First-principles data

harmonic transition-state theory on r2SCAN+rVV10//rev-vdW-DF2 gives H atom transfer from adsorbed CH$_{3}$CC to the Si-terminated (112) surface of tetragonal MoSi$_{2}$, leaving CH$_{2}$CC* (remark: the same calculation in rev-vdW-DF2 missed its lab check on barriers; the surface itself rearranges) a log10 of the forward rate constant in s⁻¹ at 200 °C of -5.6, a log10 of the forward rate constant in s⁻¹ at 300 °C of -2.3, a log10 of the forward rate constant in s⁻¹ at 400 °C of 0.0 and a common logarithm of the rate constant of the back reaction in s⁻¹ per site, at 300 °C and unit coverages of 0.3.

harmonic transition-state theory on r2SCAN+rVV10//rev-vdW-DF2 predicts that the surface reaction MoF(ads) → Mo(ads) + F(ads) on Si-terminated Mo$_{3}$Si(110) (remark: the same calculation in rev-vdW-DF2 missed its lab check on barriers; the saddle has no imaginary mode on a rigid slab; an earlier saddle may be higher) has a log10 of the forward rate constant in s⁻¹ at 200 °C of 0.0, a log10 of the forward rate constant in s⁻¹ at 300 °C of 2.1, a log10 of the forward rate constant in s⁻¹ at 400 °C of 3.6 and a common logarithm of the rate constant of the back reaction in s⁻¹ per site, at 300 °C and unit coverages of 6.9.

harmonic transition-state theory on rev-vdW-DF2 gives the reaction CH3OH* → CH3O* + H* on Si-terminated MnP-type RhSi(011) (axes b < a < c) (remark: this method missed its lab check on barriers) a log10 of the forward rate constant in s⁻¹ at 200 °C of 11.3, a log10 of the forward rate constant in s⁻¹ at 300 °C of 11.5, a log10 of the forward rate constant in s⁻¹ at 400 °C of 11.7, a common logarithm of the rate constant of the back reaction in s⁻¹ per site, at 300 °C and unit coverages of 4.1 and a log10 γ at 300 °C, γ = reaction probability per gas-surface collision of 0.0.

harmonic transition-state theory on rev-vdW-DF2 gives the elementary step Ir(CH$_{3}$C(O)CHC(CH$_{2}$)O)(CO)$_{2}$* → Ir(CO)$_{2}$* + CH$_{3}$C(O)CHC(CH$_{2}$)O* over Al–Ir-terminated IrAl(110) (remark: this method missed its lab check on barriers) a log10 of the forward rate constant in s⁻¹ at 200 °C of 3.4, a log10 of the forward rate constant in s⁻¹ at 300 °C of 5.3, a log10 of the forward rate constant in s⁻¹ at 400 °C of 6.6 and a common logarithm of the rate constant of the back reaction in s⁻¹ per site, at 300 °C and unit coverages of 1.1.

harmonic transition-state theory on r2SCAN+rVV10//rev-vdW-DF2 gives the elementary step cyclo[CH$_{2}$CH$_{2}$CH$_{2}$CH$_{2}$CH$_{2}$CH]* → cyclo[CH$_{2}$CH$_{2}$CH$_{2}$CH$_{2}$CHCH]* + H* on the N/Ti-terminated TiN(100) surface (remark: the same calculation in rev-vdW-DF2 missed its lab check on barriers) a log10 of the forward rate constant in s⁻¹ at 200 °C of 1.3, a log10 of the forward rate constant in s⁻¹ at 300 °C of 3.4, a log10 of the forward rate constant in s⁻¹ at 400 °C of 4.9 and a common logarithm of the rate constant of the back reaction in s⁻¹ per site, at 300 °C and unit coverages of 7.5.

harmonic transition-state theory on rev-vdW-DF2 predicts that the surface reaction CH$_{3}$C(O)CHC(CH$_{2}$)O* → CH$_{3}$C(O)CHCCH$_{2}$* + O* on the Si-terminated IrSi(011) surface (axes b < a < c) (remark: this method missed its lab check on barriers) has a log10 of the forward rate constant in s⁻¹ at 200 °C of -0.4, a log10 of the forward rate constant in s⁻¹ at 300 °C of 2.2, a log10 of the forward rate constant in s⁻¹ at 400 °C of 4.0 and a common logarithm of the rate constant of the back reaction in s⁻¹ per site, at 300 °C and unit coverages of 9.1.

harmonic transition-state theory on optB88-vdW//rev-vdW-DF2 predicts that SiHOCH(CH$_{2}$N(CH$_{3}$)$_{2}$)(CH$_{3}$)* → SiH* + dmap* on the Ni/Si-terminated NiSi(111) surface (dmap: 1-dimethylamino-2-propoxide) (remark: the same calculation in rev-vdW-DF2 missed its lab check on barriers; the surface itself rearranges; the saddle has no imaginary mode on a rigid slab; the barrier may be too low, as DFT didn't follow the whole path) has a log10 of the forward rate constant in s⁻¹ at 200 °C of 12.5, a log10 of the forward rate constant in s⁻¹ at 300 °C of 12.5 and a log10 of the forward rate constant in s⁻¹ at 400 °C of 12.5.

harmonic transition-state theory on r2SCAN+rVV10//rev-vdW-DF2 predicts that the reaction cyclo[C(C)CCHCHCHCH]* → CCHCHCHCHCC* on Ru(10-15) (remark: the same calculation in rev-vdW-DF2 missed its lab check on barriers) has a log10 of the forward rate constant in s⁻¹ at 200 °C of 4.7, a log10 of the forward rate constant in s⁻¹ at 300 °C of 6.2, a log10 of the forward rate constant in s⁻¹ at 400 °C of 7.3 and a lg(k$_{rev}$/s⁻¹) at 300 °C of 8.7.

harmonic transition-state theory on rev-vdW-DF2 gives the conversion of adsorbed NbI$_{5}$ and adsorbed SiCl$_{3}$ into adsorbed NbI$_{4}$ and adsorbed SiCl$_{3}$I on Si-terminated NbSi$_{2}$(10$\bar{1}$2) (remark: this method missed its lab check on barriers; further bonds break past the saddle) a log10 k$_{fwd}$ (s⁻¹ per site, unit coverages) at 200 °C of 7.6, a log10 k$_{fwd}$ (s⁻¹ per site, unit coverages) at 300 °C of 8.5 and a log10 k$_{fwd}$ (s⁻¹ per site, unit coverages) at 400 °C of 9.0.

harmonic transition-state theory on optB88-vdW//rev-vdW-DF2 gives the reaction Al(hfac)(CH3)2* → Al(hfac)(CH3)* + CH3* on Rh(111) (hfac: hexafluoroacetylacetonate) (remark: the same calculation in rev-vdW-DF2 missed its lab check on barriers; a bond is so stretched that an adsorbate may be little more than its pieces; the barrier may be far too high, as the path may not begin at the reactant's lowest pose; the path may not begin at the reactant's pose) a log10 of the forward rate constant in s⁻¹ at 200 °C of 9.2, a log10 of the forward rate constant in s⁻¹ at 300 °C of 9.8 and a log10 of the forward rate constant in s⁻¹ at 400 °C of 10.1.

harmonic transition-state theory on r2SCAN+rVV10//rev-vdW-DF2 predicts that the reaction TiCl* + H* → Ti* + HCl* on Al-terminated γ-TiAl(110) (remark: the same calculation in rev-vdW-DF2 missed its lab check on barriers; the energy of spin polarization is rev-vdW-DF2's; the slab's lower magnetic state isn't used) has a log10 k$_{fwd}$ (s⁻¹ per site, unit coverages) at 200 °C of -15.4, a log10 k$_{fwd}$ (s⁻¹ per site, unit coverages) at 300 °C of -10.3, a log10 k$_{fwd}$ (s⁻¹ per site, unit coverages) at 400 °C of -6.8 and a common logarithm of the rate constant of the back reaction in s⁻¹ per site, at 300 °C and unit coverages of 12.8.

harmonic transition-state theory on RPBE//rev-vdW-DF2 predicts that the reaction TiCpCl3* + H* → TiCl3* + CpH* on Al-terminated Al3Ti(110) (remark: the path may rise further; a lower minimum lies just before the saddle; only an estimate, as no saddle converged) has a log10 k$_{fwd}$ (s⁻¹ per site, unit coverages) at 200 °C of 7.4, a log10 k$_{fwd}$ (s⁻¹ per site, unit coverages) at 300 °C of 8.1 and a log10 k$_{fwd}$ (s⁻¹ per site, unit coverages) at 400 °C of 8.6.